Relaxed structures from a DFT study of NF3 adsorbed on a free monolayer of MoS2, with one top S in 16 missing

They can include metastable forms and reference structures, such as a clean host or a free molecule. Learned potentials proposed many of the starting structures, and made any amorphous part.

A slab (F3Mo16NS31), relaxed in r2SCAN+rVV10 with the first atom held:
51
Lattice="12.6927 0 0 -6.3464 10.9922 0 0 0 20" pbc="T T F"
S 1.587 0.916 5.052
S 6.332 9.177 5.002
S 4.75 0.936 5.101
S 7.916 0.936 5.103
S 11.076 0.915 5.054
S -0.016 3.679 5.077
S 3.169 3.677 5.09
S 6.333 3.678 5.102
S 9.495 3.675 5.094
S -1.604 6.43 5.078
S 1.574 6.431 5.076
S 4.769 6.425 5.052
S 7.895 6.424 5.054
S -3.195 9.2 5.052
S -0.015 9.189 5.091
S 3.166 9.2 5.052
Mo -0.014 1.818 6.608
Mo 3.154 1.839 6.643
Mo 9.511 1.838 6.648
Mo -1.606 4.595 6.635
Mo 1.576 4.595 6.633
Mo 4.752 4.607 6.645
Mo 7.911 4.608 6.648
Mo -3.215 7.362 6.608
Mo -0.015 7.351 6.633
Mo 3.185 7.361 6.607
Mo 6.332 7.402 6.57
Mo -4.822 10.066 6.569
Mo -1.613 10.095 6.644
Mo 1.583 10.094 6.645
Mo 4.794 10.065 6.57
Mo 6.332 1.85 6.662
S 1.529 0.864 8.161
S 4.734 0.927 8.209
S 7.929 0.926 8.211
S 11.14 0.859 8.166
S -0.014 3.659 8.174
S 3.154 3.683 8.197
S 6.331 3.694 8.21
S 9.509 3.684 8.2
S -1.621 6.441 8.174
S 1.591 6.441 8.173
S 4.783 6.504 8.162
S 7.879 6.508 8.165
S -3.274 9.175 8.163
S -0.015 9.173 8.197
S 3.242 9.173 8.161
N 5.957 8.935 10.41
F 7.002 9.814 10.632
F 6.361 7.832 11.134
F 4.973 9.461 11.222

A slab (F3Mo16NS31), relaxed in r2SCAN+rVV10 with the first atom held:
51
Lattice="12.6927 0 0 -6.3464 10.9922 0 0 0 20" pbc="T T F"
S 1.587 0.916 5.052
S 4.767 6.424 5.05
S 6.331 9.178 5
S 4.749 0.936 5.1
S 7.915 0.936 5.101
S 11.075 0.916 5.053
S -0.016 3.679 5.077
S 3.167 3.676 5.089
S 6.333 3.678 5.101
S 9.494 3.677 5.092
S -1.605 6.431 5.077
S 1.573 6.431 5.076
S 7.894 6.425 5.053
S -3.195 9.2 5.051
S -0.014 9.189 5.09
S 3.165 9.2 5.051
Mo -0.015 1.818 6.608
Mo 3.153 1.839 6.644
Mo 9.51 1.839 6.646
Mo -1.607 4.595 6.635
Mo 1.576 4.595 6.633
Mo 4.751 4.607 6.643
Mo 7.911 4.609 6.647
Mo -3.216 7.362 6.608
Mo -0.016 7.351 6.633
Mo 3.185 7.361 6.606
Mo 6.329 7.402 6.568
Mo -4.823 10.066 6.568
Mo -1.613 10.095 6.644
Mo 1.584 10.095 6.644
Mo 4.793 10.065 6.568
Mo 6.332 1.85 6.661
S 1.527 0.862 8.162
S 4.734 0.927 8.209
S 7.929 0.927 8.21
S 11.138 0.86 8.163
S -0.015 3.659 8.173
S 3.154 3.684 8.196
S 6.33 3.695 8.209
S 9.508 3.684 8.199
S -1.621 6.442 8.174
S 1.591 6.441 8.172
S 4.782 6.503 8.16
S 7.876 6.51 8.164
S -3.272 9.176 8.161
S -0.015 9.174 8.197
S 3.244 9.173 8.162
N 6.65 9.363 10.405
F 5.603 8.512 10.71
F 6.287 10.509 11.085
F -5.035 8.867 11.208

A slab (F3Mo16NS31), relaxed in r2SCAN+rVV10 with the first atom held:
51
Lattice="12.6927 0 0 -6.3464 10.9922 0 0 0 20" pbc="T T F"
S 1.587 0.916 5.052
S 6.33 9.177 5.001
S 4.749 0.936 5.101
S 7.914 0.937 5.102
S 11.075 0.916 5.053
S -0.016 3.679 5.078
S 3.168 3.676 5.091
S 6.331 3.678 5.103
S 9.494 3.675 5.093
S -1.605 6.43 5.078
S 1.572 6.43 5.077
S 4.767 6.425 5.053
S 7.894 6.424 5.053
S -3.196 9.2 5.053
S -0.017 9.188 5.09
S 3.164 9.2 5.051
Mo -0.015 1.817 6.608
Mo 3.153 1.839 6.645
Mo 9.51 1.837 6.647
Mo -1.607 4.594 6.635
Mo 1.575 4.594 6.634
Mo 4.751 4.608 6.646
Mo 7.911 4.607 6.646
Mo -3.216 7.361 6.609
Mo -0.016 7.351 6.634
Mo 3.184 7.361 6.607
Mo 6.33 7.402 6.569
Mo -4.824 10.066 6.569
Mo -1.614 10.095 6.645
Mo 1.582 10.094 6.644
Mo 4.791 10.065 6.569
Mo 6.331 1.85 6.662
S 1.526 0.862 8.162
S 4.733 0.927 8.209
S 7.928 0.926 8.21
S 11.139 0.858 8.165
S -0.015 3.658 8.174
S 3.154 3.684 8.198
S 6.33 3.694 8.21
S 9.508 3.683 8.199
S -1.622 6.441 8.174
S 1.59 6.441 8.173
S 4.783 6.507 8.164
S 7.877 6.506 8.163
S -3.273 9.175 8.162
S -0.016 9.173 8.197
S 3.239 9.174 8.16
N 6.708 9.216 10.415
F 5.382 8.95 10.706
F 7.358 8.262 11.173
F -5.762 10.362 11.153

A slab (F3Mo16NS31), relaxed in r2SCAN+rVV10 with the first atom held:
51
Lattice="12.6927 0 0 -6.3464 10.9922 0 0 0 20" pbc="T T F"
S 1.587 0.916 5.052
S 6.325 9.162 5.04
S 4.745 0.922 5.094
S 7.909 0.922 5.095
S 11.064 0.903 5.067
S -0.021 3.664 5.077
S 3.16 3.666 5.085
S 6.327 3.662 5.096
S 9.491 3.662 5.091
S -1.61 6.415 5.077
S 1.572 6.418 5.08
S 4.76 6.408 5.068
S 7.888 6.404 5.067
S -3.186 9.182 5.052
S -0.018 9.169 5.085
S 3.157 9.185 5.068
Mo -0.02 1.81 6.614
Mo 3.15 1.832 6.639
Mo 9.499 1.828 6.647
Mo -1.61 4.581 6.635
Mo 1.57 4.581 6.634
Mo 4.742 4.585 6.642
Mo 7.907 4.586 6.647
Mo -3.215 7.343 6.614
Mo -0.02 7.335 6.634
Mo 3.175 7.344 6.623
Mo 6.326 7.348 6.601
Mo -4.786 10.076 6.567
Mo -1.61 10.078 6.639
Mo 1.57 10.08 6.642
Mo 4.755 10.07 6.601
Mo 6.326 1.835 6.654
F 6.271 9.131 7.897
S 1.541 0.869 8.169
S 4.731 0.914 8.201
S 7.916 0.913 8.208
S 11.111 0.88 8.176
S -0.02 3.648 8.178
S 3.149 3.668 8.197
S 6.323 3.673 8.208
S 9.502 3.668 8.197
S -1.623 6.425 8.178
S 1.579 6.423 8.181
S 4.766 6.453 8.181
S 7.891 6.456 8.176
S -3.25 9.166 8.169
S -0.022 9.159 8.197
S 3.199 9.167 8.18
N 5.422 8.641 10.323
F 6.631 8.081 10.709
F 5.582 9.966 10.704

A slab (F3Mo16NS31), relaxed in r2SCAN+rVV10 with the first atom held:
51
Lattice="12.6927 0 0 -6.3464 10.9922 0 0 0 20" pbc="T T F"
S 1.587 0.916 5.052
S 6.33 9.17 5.035
S 4.746 0.931 5.084
S 7.91 0.93 5.087
S 11.067 0.914 5.057
S -0.019 3.671 5.068
S 3.162 3.671 5.075
S 6.327 3.669 5.085
S 9.496 3.67 5.078
S -1.609 6.425 5.071
S 1.571 6.425 5.068
S 4.761 6.412 5.053
S 7.896 6.411 5.054
S -3.189 9.193 5.052
S -0.016 9.178 5.077
S 3.156 9.195 5.057
Mo -0.018 1.819 6.608
Mo 3.154 1.839 6.632
Mo 6.328 1.843 6.644
Mo 9.501 1.839 6.637
Mo -1.608 4.589 6.626
Mo 1.573 4.588 6.624
Mo 4.744 4.593 6.633
Mo 7.912 4.595 6.631
Mo -0.018 7.343 6.625
Mo 6.332 7.349 6.582
Mo -3.214 7.352 6.612
Mo 3.175 7.351 6.607
Mo -4.783 10.079 6.579
Mo -1.609 10.087 6.63
Mo 1.571 10.089 6.636
Mo 4.751 10.081 6.589
F 6.281 9.192 7.868
S 1.549 0.882 8.161
S 4.735 0.922 8.195
S 7.918 0.924 8.198
S 11.111 0.889 8.169
S -0.017 3.657 8.17
S 3.151 3.676 8.187
S 6.329 3.683 8.196
S 9.503 3.68 8.188
S -1.619 6.431 8.171
S 1.584 6.431 8.17
S 4.77 6.462 8.162
S 7.89 6.467 8.171
S -3.241 9.172 8.17
S -0.022 9.167 8.188
S 3.198 9.17 8.169
N 7.369 8.575 10.259
F 6.184 8.007 10.712
F -5.441 9.885 10.707

A slab (F3Mo16NS31), relaxed in r2SCAN+rVV10 with the first atom held:
51
Lattice="12.6927 0 0 -6.3464 10.9922 0 0 0 20" pbc="T T F"
S 1.587 0.916 5.052
S -0.012 3.679 5.048
S 3.151 3.665 5.045
S 6.335 3.662 5.048
S 9.518 3.663 5.047
S 4.707 6.391 4.983
S 7.962 6.39 4.984
S 6.335 9.166 5.05
S 4.749 0.926 5.072
S 7.922 0.927 5.073
S 11.082 0.915 5.053
S -1.595 6.439 5.056
S 1.57 6.439 5.055
S -3.198 9.21 5.066
S -0.012 9.19 5.08
S 3.174 9.21 5.066
Mo 6.335 7.265 6.464
Mo -0.012 1.839 6.6
Mo 3.159 1.85 6.618
Mo 6.335 1.847 6.622
Mo 9.512 1.848 6.621
Mo -1.6 4.596 6.604
Mo 1.577 4.596 6.603
Mo 4.739 4.593 6.585
Mo 7.931 4.592 6.586
Mo -0.012 7.349 6.618
Mo -3.2 7.356 6.596
Mo 3.176 7.356 6.595
Mo -4.795 10.104 6.61
Mo -1.609 10.097 6.636
Mo 1.585 10.097 6.636
Mo 4.771 10.103 6.611
F 6.336 9.453 7.922
S 4.791 6.462 8.117
S 7.878 6.462 8.118
S 1.567 0.931 8.164
S 4.744 0.941 8.183
S 7.924 0.94 8.184
S 11.105 0.927 8.167
S -0.011 3.677 8.156
S 3.165 3.693 8.161
S 6.334 3.697 8.15
S 9.505 3.693 8.163
S -1.614 6.434 8.157
S 1.59 6.434 8.156
S -3.231 9.172 8.169
S -0.012 9.175 8.183
S 3.205 9.171 8.167
F 5.465 8.692 10.616
N 6.819 8.717 10.684
F -5.592 10.042 10.745
